Calculated properties

| crystal | space group | functional | B_0 [GPa] |
|---|---|---|---|
| RuPtAl2 | P4/mmm | r2SCAN | 221 |
| Ac₂Ge₂O₇ | P2₁2₁2₁ | r2SCAN | 83 |
| V₂CrMnSi | R3m | r2SCAN | 133 |
| Sc₂Hf₂C₃Cl₂ | P3̄m1 | r2SCAN | 59 |
| GaCrVO4Br | C2/m | r2SCAN+U | 92 |
| HfBeSi | P6₃/mmc | r2SCAN+rVV10 | 155 |
| Al₄GeO₈ | C2/m | r2SCAN | 193 |
| BiAsO₃ | P2₁/c | r2SCAN+D4 | 35 |